DFT results

Formula	Space group	System	Method	Remark	Result
amorphous SiO₂ film surface with an areal OH density of 4.1/nm²	-	reaction Mo(CO)6 → Mo(CO)5* + CO, A = 1.45 nm², P = 10 Pa	transition-state theory on ωB97M-V//r2SCAN+rVV10	r2SCAN+rVV10 missed its lab check on sticking probabilities; one patch of a glass that a learned potential made; the slab has a lower form	log₁₀ of the net reaction rate per surface site (s⁻¹) at 150 °C, side reactions ignored -3.8; log₁₀ of the net reaction rate per surface site (s⁻¹) at 250 °C, side reactions ignored -3.2; log₁₀ of the net reaction rate per surface site (s⁻¹) at 350 °C, side reactions ignored -2.7; log₁₀ of the net reaction rate per surface site (s⁻¹) at 450 °C, side reactions ignored -2.4
a-ZrO₂ on a-Al₂O₃	-	Al atom (bonded to 5 O at 1.83 to 1.95 Å; 1.6 Å from the defect's centre; 0.1 Å into the amorphous ZrO2 from the interface) at an O vacancy (charge +2; 1.7 Å into the amorphous ZrO2 from the interface) in a stack	HSE06 ΔSCF	atoms' shifts narrowly missed their lab check; one small model of the interface; includes a wider rearrangement of the stack; the frozen core made Al's shifts 12% off in test molecules	E_B(Al 2p, with defect) − E_B(Al 2p, same atom without defect) 0.26 eV
PtF₂ adsorbed on Si-terminated PtSi(011) (axes b < a < c)	-	-	r2SCAN+rVV10//rev-vdW-DF2	the same calculation in rev-vdW-DF2 missed its lab check on binding energies; some starts fell apart, so it may be short-lived	free energy of adsorption with harmonic vibrational contributions at 200 °C and 10 Pa -2.43 eV; free energy of adsorption with harmonic vibrational contributions at 300 °C and 10 Pa -2.19 eV; free energy of adsorption with harmonic vibrational contributions at 400 °C and 10 Pa -1.96 eV
gaseous ZrF3Cl	-	name: chlorotrifluorozirconium	ωB97X-D3(BJ)	-	vibrational zero-point energy 0.202 eV; lowest vibrational frequency in the harmonic approximation 129 1/cm; largest harmonic wavenumber 686 1/cm
H at an interstitial site in amorphous Ga-Zn oxide (Ga:Zn = 2:1 at. ratio)	-	realization no. 2 of the 168-atom cell	HSE06 + transition-state theory with r2SCAN prefactors	a learned potential made the glass; the activation energy is too high, to judge by measurements	trap-limited defect diffusivity at 100 °C as log10(D in cm²/s), E_F at the CBM, trapping in charge state -1 -17.4; trap-limited defect diffusivity at 200 °C as log10(D in cm²/s), E_F at the CBM, trapping in charge state -1 -14.0; trap-limited defect diffusivity at 300 °C as log10(D in cm²/s), E_F at the CBM, trapping in charge state -1 -11.8; trap-limited defect diffusivity at 400 °C as log10(D in cm²/s), E_F at the CBM, trapping in charge state -1 -10.3
the reaction Al(acac)I* → Al(acac)* + I* on Al-terminated θ-CuAl2(001)	-	acac: acetylacetonate	r2SCAN+rVV10//rev-vdW-DF2	this method puts whole depositions too far uphill; the surface itself rearranges	surface reaction energy ΔE, each adsorbate in its own cell 0.63 eV
amorphous indium gallium zinc oxide with an atomic ratio of In:Ga:Zn = 1:1:2	-	O atom (bonded to 1 In and 3 Zn; 3.24 Å from the defect) at interstitial H (charge +1; as a hydroxyl; nearest metals Zn at 2.2 Å, Zn at 2.5 Å, Zn at 2.5 Å, In at 2.7 Å and Zn at 3.1 Å)	DFT-r2SCAN	not checked against measurements; a learned potential made the glass; without the cell's charged background, about 0.2 eV higher per unit of positive charge; with the core hole its sign may differ	O 1s binding energy shift in the initial-state approximation, relative to the O mean in the pristine film 0.54 eV; initial-state chemical shift of the O 1s XPS binding energy from the same atom's defect-free value 0.12 eV
amorphous indium-zinc oxide (5:1 In:Zn)	-	O atom (bonded to 3 In and 1 Zn at 1.99 to 2.27 Å), pristine, quenched model 2	LAK on r2SCAN geometries	such values missed their lab check; a learned potential made the glass	¹⁷O QCC (C_Q) 2.17 MHz
gaseous V(NH2)4⁺	-	singlet, cation of: tetraamidovanadium	ωB97X-D3(BJ)	-	centre-to-ligand V–N distance 1.783 Å; smallest N–V–N bond angle 109 deg; largest ∠N–V–N 110 deg
amorphous indium gallium zinc oxide with an atomic ratio of In:Ga:Zn = 1:3:6	-	Zn atom (neighbours O at 1.83 and 1.85 Å; nearest metal Ga at 2.61 Å; 2.53 Å from the defect) at an O vacancy holding one H (charge 0; as H on metal; the missing O was bonded to 2 Ga and 1 Zn; nearest metals Ga at 1.8 Å, Zn at 2.0 Å, Ga at 2.4 Å, Zn at 2.5 Å and Zn at 3.1 Å)	HSE06 on r2SCAN geometries	not checked against measurements; a learned potential made the glass; it may ionize in a larger cell; the isotropic part lacks core polarization; this form is never the stable one in HSE06	contact hyperfine coupling to the Zn-67 nucleus 201 MHz; zinc-67 principal hyperfine parameter A of smallest magnitude 185 MHz; ⁶⁷Zn hyperfine tensor eigenvalue of second-largest magnitude 197 MHz; largest-magnitude principal value of the ⁶⁷Zn hyperfine tensor 223 MHz
β-Ga₂O₃	C2/m	Ni incorporated on the Ga sublattice, charge -1, spin 1, on the Ga site with 6 O at a mean 2.00 Å, about Cs symmetry, nucleus: Ga with 6 O at 1.95 to 2.09 Å, 3.06 Å from the atom with the most spin, mean of 2 alike	DFT-HSE06	-	e²qQ/h for ⁶⁹Ga 12.4 MHz; asymmetry parameter of the electric-field-gradient (EFG) tensor 0.16; ∫(ρ↑ − ρ↓) dV over the atom's Voronoi cell -0.001 electrons; PAW-sphere s spin population of the atom -0.001 electrons
zincite (ZnO)	-	Na incorporated on the Zn sublattice complexed with Mg incorporated on the Zn sublattice, charge -1, atom: Mg with 4 O at 1.91 to 1.97 Å, part of the defect	PBEsol ΔSCF on r2SCAN geometries	such values missed their lab check, which had only other elements; the frozen core may make Mg's shifts 10 to 20% too large	Mg 2p core-level shift with respect to Mg_Zn in the 0 charge state -0.54 eV
wurtzite AlN	-	Ni incorporated on the Al sublattice, total magnetic moment 3 μB for q = 0 and 2 μB for q = -1	HISS + one-dimensional multiphonon theory with HSE06 coupling	other routes probably dominate; such values missed their lab check badly, and real capture can be far faster	direct multiphonon-emission cross section for valence-band hole capture at 300 K, q = -1 1.9e-21 cm²
cubic C	Fd-3m	substitutional Se impurity, N_defect = 1e20 cm^-3, charge state +2, free-carrier scattering omitted	PBEsol (partly with r2SCAN force constants) + T-matrix and Boltzmann transport	the same calculation in r2SCAN missed its lab check on dopants that give free carriers; from a small supercell, whose images affect the defect strongly	reduction in lattice thermal conductivity at 300 K 75 %; 300 K thermal resistivity rise due to defects 1.3 m K/kW
amorphous indium gallium zinc oxide with an atomic ratio of In:Ga:Zn = 5:1:6	-	Zn atom (bonded to 4 O; 3.13 Å from the defect) at interstitial H (charge -1; as H on metal; nearest metals Zn at 1.7 Å, In at 2.0 Å, In at 2.8 Å, In at 3.0 Å and Zn at 3.1 Å)	LAK on r2SCAN geometries	such values missed their lab check; a learned potential made the glass; usually not the lowest form at this charge	⁶⁷Zn C_Q 18.3 MHz
glassy GeS₂	-	one He atom, transition-state structure in one cell's limiting constriction, whose centre lies 2.49 Å from the nearest atom of the undistorted network, shortest contact 2.69 Å from guest He to host S	r2SCAN+rVV10	a learned potential made the glass	net Bader charge of the helium atom -0.03 e; greatest distance moved by any atom of the glass 0.25 Å; host strain energy 0.07 eV
dissociative attachment process e + WO₂(OH)₂ → O + WO(OH)₂⁻ in the gas phase	-	-	CCSD(T)//ωB97X-D3(BJ)	not checked against measurements	thermochemical onset at 0 K 6.07 eV
gas-phase reaction TiCp(OMe)3 + HF → TiF(OMe)3 + CpH	-	-	PBE0-D3(BJ)	not checked against measurements	molar enthalpy of reaction, Δ_rH_m, at 298 K -45.4 kJ/mol; reaction entropy change at 298 K, 1 bar 45 J/(mol K)
tetragonal Hg₂Pt	P4/mmm	crystal structure from r2SCAN	DFT-HSE06	the lattice has imaginary phonons at 295 K in one or more functionals	ballistic conductance per unit area across the (001) plane 0.529 ×10¹⁵ S/m²; ballistic conductance per unit area across the (100) plane 0.540 ×10¹⁵ S/m²; ballistic conductance per unit area across the (110) plane 0.662 ×10¹⁵ S/m²; ballistic conductance per unit area across the (101) plane 0.497 ×10¹⁵ S/m²; ballistic conductance per unit area across the (111) plane 0.486 ×10¹⁵ S/m²
Si(001)-(2×1):H surface (termination intact outside the sites involved)	-	band of the antisymmetric Si-H stretch of SiH3 bonded to Si (4 modes per cell) at the reacting site after the step Si2H6(g) → SiH3* + SiH3* (at the two atoms of one dimer (bare Si and bare Si)), 2.4 nm² per periodic cell	DFT-PBEsol	not checked against measurements; the product may have lower forms; rough, from few k-points	infrared intensity per cell, sum of the two in-plane polarizations 330 km/mol
Cl/GaAs(110) with 8.9 Cl atoms nm⁻² adsorbed on the originally clean surface	-	1.35 nm² slab cell	r2SCAN+rVV10	a rebuilt layer, which a real surface needn't reach	mean Bader charge before the modification, lifted surface Ga bonded to 2 Cl of the added atoms 0.68 e; mean Bader charge after the modification, lifted surface Ga bonded to 2 Cl of the added atoms 1.20 e
the reaction Mo(CO)6* → Mo(CO)5* + CO* on Mo(110) precovered with 4.6 CO per nm²	-	1.75 nm² cell	r2SCAN+rVV10//rev-vdW-DF2	the same calculation in rev-vdW-DF2 missed its lab check on clean surfaces' barriers; the barrier may be too high, as the path starts above the reactants' lowest state	activation energy from the adsorbed reactant 0.42 eV; apparent activation barrier, referenced to the gas-phase reactant -4.36 eV; transition-state energy relative to that on the clean surface, both referenced to the gas phase 0.79 eV
bixbyite In2O3	Ia-3	Cl migration by the interstitial mechanism, path: the lowest for long-range travel, charge +1	DFT-HSE06	not checked against measurements	migration barrier 1.48 eV
interstitial H in amorphous In-Ga-Zn-O with an In:Ga:Zn atomic ratio of 3:1:1	-	q = +1, hydroxyl site: O coordinated by In (2.13 Å), In (2.18 Å), In (2.25 Å), next O 2.18 Å away from H	DFT-r2SCAN	a learned potential made the glass; this method's wavenumbers just missed their lab check	harmonic O-H stretching frequency 3583 1/cm; length of the O–H bond 0.975 Å; H Bader charge 0.59 e
Σ27 (552)[1-10] symmetric tilt grain boundary in bcc W	-	-	DFT-PBEsol	the same calculation in r2SCAN missed its lab check	γ_GB 2.734 J m-2
Ca4Ni4Ge3	Cmcm	r2SCAN structure, axes a < b < c	DFT-r2SCAN	-	ρ₀λ product along a (constant mean free path approximation) 11.1 ×10⁻¹⁶ Ω m²; b-axis ρ₀λ figure of merit in the constant-mean-free-path approximation 183 ×10⁻¹⁶ Ω m²; c-axis ρ₀λ figure of merit in the constant-mean-free-path approximation 22.8 ×10⁻¹⁶ Ω m²; ρ×λ figure of merit (constant mean free path, from the isotropic average of the conductivity tensor) 21.5 ×10⁻¹⁶ Ω m²
otherwise chlorine-terminated Ge(001) 2x1 surface	-	reaction BH3(g) → BH2* + H* (dissociative adsorption) at the two atoms of one dimer (bare Ge and bare Ge), in-plane supercell area 2.56 nm²	r2SCAN+rVV10	this method missed its lab check on barriers; other bonds change too	activation energy for the back reaction 0.28 eV
gas-phase dissociative ionization e⁻ + GaMe2(NC4H8) → GaMe2 + NC4H8⁺ (rearranged) + 2 e⁻	-	ligand: pyrrolidino	PBE0-D3(BJ)//ωB97X-D3(BJ)	not checked against measurements	thermochemical onset at 0 K 8.50 eV
amorphous indium gallium zinc oxide with an atomic ratio of In:Ga:Zn = 1:4:1	-	O atom (bonded to 2 In and 2 Ga; 2.51 Å from the defect) at an O vacancy holding two H (charge 0; as two H on metals; the missing O was bonded to 1 In and 2 Ga; nearest metals Ga at 2.1 Å, Ga at 2.4 Å, In at 2.5 Å, Ga at 2.9 Å and Ga at 3.3 Å)	HSE06 on r2SCAN geometries	such values missed their lab check; a learned potential made the glass	¹⁷O QCC (C_Q) -3.03 MHz
R3m-phase InGaZnO₄ doped on the Ga site at Ge/(Ge + Ga) = 25 at.% (3.1×10²¹ Ge atoms/cm³)	-	host crystal with unmixed Ga and Zn layers at its undoped r2SCAN lattice constants, regularly spaced neutral dopants, without spin-orbit effects	HSE06 on r2SCAN geometries	not checked against measurements	band velocity at E_F normalised to the undoped value after correction for band folding by the dopant array 1.05; spectral weight retained by the unfolded band at E_F 93 %; Ge band character at E_F 10 %; contribution of the replaced host atom to the band at the Fermi surface before doping 4.3 %
an isolated pair of neutral Br and Tc atoms	-	lowest electronic state found, head-on collision, by centre-of-mass energy	scalar-relativistic CCSD(T)	not checked against measurements	r_min at 1000 eV 0.636 Å; r_min at 3000 eV 0.4586 Å
gaseous MoF5(SMe)	-	name: pentafluoro(methanethiolato)molybdenum	binary-encounter-Bethe (BEB) theory on Hartree-Fock orbitals with an ωB97M-V threshold	not checked against measurements; Hartree-Fock's electronic state may differ from DFT's	total cross section for ionization by electron impact at 100 eV 13.2 Å²; total cross section for ionization by electron impact at 200 eV 11.7 Å²; total cross section for ionization by electron impact at 500 eV 7.59 Å²; total cross section for ionization by electron impact at 1000 eV 4.79 Å²